We ran HSE06 on a neutral nitrogen monovacancy in N4TaTi4 (I4/m) (36-atom supercell, elemental reference states) (remark: doubtful: it includes the strain energy of another functional's geometry) and found that its defect formation enthalpy ΔHf is 3.46 eV.
We ran MACE-MPA-0 (machine-learned potential) on a neutral nitrogen monovacancy (site 5 of 8) in InN8Sc3Y4 (R3m) (48-atom supercell, elemental reference states) and found that its defect formation enthalpy ΔHf is 3.03 eV.
We ran PET-OMat-S (machine-learned potential) on a neutral lanthanum monovacancy in La2Pt3ScSi4 (P-4m2) (30-atom supercell, elemental reference states) and found that its defect formation enthalpy ΔHf is 4.43 eV.
We ran PBEsol on a neutral platinum monovacancy (site 5 of 5) in CoMoPt14 (P4/mmm) (32-atom supercell, elemental reference states) and found that its defect formation enthalpy ΔHf is 1.44 eV.